DFT results

According to GGA-PBEsol, SnSiC2 (P3m1) has a bulk modulus of 169 GPa.
At the MACE-MPA-0 (machine-learned potential) level, Hf3ZrN4 (Pm-3m) shows a bulk modulus of 275 GPa.
According to GGA-PBE, Mg$_{3}$CdS$_{3}$Se (Amm2) has a bulk modulus of 52 GPa.
According to MACE-MPA-0 (machine-learned potential), V$_{2}$WC$_{3}$ (I4/mmm) has a bulk modulus of 332 GPa.